First-principles data

CaCd3 in Pm-3m, (111) surface, 13.2 Å film; DFT-r2SCAN (remark: doubtful); density of states within about 0.2 eV of the Fermi energy 0.485 states/eV per atom
Co2Si2Zr in I4/mmm, (100) surface, 3.7 Å thick film; DFT-PBEsol; density of states within about 0.2 eV of the Fermi energy 0.906 states/eV per atom
HfSeTe in P3m1; DFT-PBEsol; density of states within about 0.2 eV of the Fermi energy 0.191 states/eV per atom; average electron speed at the Fermi level 4.206 10⁵ m/s
O4TiV in I-4m2, (100) surface, 7.5 Å thick film; DFT-PBE; density of states within about 0.2 eV of the Fermi energy 0.347 states/eV per atom; spin polarization near the Fermi level 70.67 %; maximum spin magnetic moment on a single atom 0.775 Bohr magnetons